Task: estimate the r2SCAN+rVV10 result for Tl11Nb8Se16 (R3m).
Answer: D_calc 8.18 g/cm³, energy relative to the most stable decomposition products 41 meV per atom, cohesive energy 4.28 eV per atom and total DOS at the Fermi energy 0.27 per eV per atom

Task: estimate the r2SCAN+rVV10 result for PbMgIn4Al4F30 (P-1).
Answer: D_calc 4.67 g/cm³, energy relative to the most stable decomposition products 9 meV per atom and cohesive energy 4.68 eV per atom

Q: What does r²SCAN give for Sr3YScO6 (R-3c)?
A: The D_calc is 5.00 g/cm³, the energy relative to the most stable decomposition products is 29 meV per atom and the cohesive energy is 6.15 eV per atom.

Q: What does r²SCAN give for BaSr4Ni (C2/c)?
A: The D_calc is 3.14 g/cm³, the energy relative to the most stable decomposition products is 55 meV per atom, the cohesive energy is 2.28 eV per atom and the total DOS at the Fermi energy is 0.80 per eV per atom.